{"compound": "tetragonal uranium disilicide", "method": "BEEF-vdW", "spin contribution to the U magnetic moment [μB]": 2.04}
{"compound": "AuCu3-type uranium trialuminide", "method": "revTPSS", "spin contribution to the U magnetic moment [μB]": 2.08}
{"compound": "tetragonal uranium diarsenide", "space_group": "P4/nmm, #129", "method": "LAK", "spin contribution to the U magnetic moment [μB]": 2.13, "expt.": "ordered moment 1.6 μB (tetragonal, for U, neutron diffraction)"}
{"compound": "hexagonal uranium diboride", "space_group": "P6/mmm, #191", "method": "PBE0", "spin contribution to the U magnetic moment [μB]": 1.13}
{"compound": "cubic uranium nitride", "space_group": "Fm-3m, #225", "method": "HSEsol", "spin contribution to the U magnetic moment [μB]": 1.72, "expt.": "ordered moment 0.75 μB (for U)"}
{"compound": "tetragonal uranium tetraboride", "space_group": "P4/mbm, #127", "method": "DFT (PBEsol)", "spin contribution to the U magnetic moment [μB]": 0.00}